{"formula": "amorphous InGaZnO4 (a-InGaZnO4)", "case": "O atom (bonded to 1 In and 2 Zn; 3.06 Å from the defect) at an O vacancy (charge 0; the missing O was bonded to 3 In and 1 Ga; nearest metals In at 1.5 Å, In at 2.1 Å, Ga at 2.5 Å, In at 2.8 Å and Ga at 3.5 Å)", "xc": "DFT (r2SCAN)", "remark": "such values missed their lab check; a learned potential made the glass", "¹⁷O C_Q [MHz]": -2.94, "electric field gradient asymmetry parameter": 0.64}